Calculated properties

m-hafnium oxide, substitutional Nb impurity at the Hf site next to a substitutional Al impurity at the Hf site (NbHf–AlHf), charge +1, spin 1/2, about C1 symmetry, nucleus: O with 1 Al at 1.84 Å and 2 Hf at 2.04 to 2.14 Å, 2.65 Å from the atom with the most spin / DD-PBE0 on HSE06 geometries (remark: a lower, rearranged state exists) / isotropic ¹⁷O hyperfine constant A_iso -8.25 MHz / anisotropic ¹⁷O hyperfine coupling constant b (A∥ = a + 2b) -7.96 MHz / ¹⁷O quadrupole coupling constant -1.17 MHz / spin density integrated over the atom's Voronoi cell 0.045 electrons
α-alumina [R-3c], substitutional Y impurity at the Al site next to a substitutional Ca impurity at the Al site (YAl–CaAl), charge 0, spin 1/2, about C1 symmetry, nucleus: O with 3 Al at 1.87 to 1.98 Å and 1 Ca at 2.47 Å, with the most spin / PBEsol on HSE06 geometries / isotropic ¹⁷O hyperfine constant A_iso -25.9 MHz / anisotropic ¹⁷O hyperfine coupling constant b (A∥ = a + 2b) -72.6 MHz / ¹⁷O quadrupole coupling constant -6.35 MHz / spin density integrated over the atom's Voronoi cell 0.460 electrons
ordered Hf0.5Zr0.5O2 [Pc], substitutional Y impurity at the Zr site next to a substitutional Ta impurity at the Hf site (YZr–TaHf), polar orthorhombic phase, Hf and Zr in alternate (001) planes, charge +1, spin 1/2, about C1 symmetry, nucleus: O with 2 Hf at 2.09 to 2.13 Å, 1 Zr at 2.20 Å and 1 Y at 3.02 Å, 2.7 Å from the atom with the most spin / r2SCAN on HSE06 geometries (remark: a lower, rearranged state exists; in a test radical the isotropic part was over 25% off the all-electron value) / isotropic ¹⁷O hyperfine constant A_iso -11.7 MHz / anisotropic ¹⁷O hyperfine coupling constant b (A∥ = a + 2b) -11.4 MHz